According to r²SCAN, PtCuAgIn (F-43m) has a mean Bader charge (Pt) of -0.95 e, a mean Bader charge (Cu) of 0.23 e, a mean Bader charge (Ag) of -0.07 e and a mean Bader charge (In) of 0.79 e.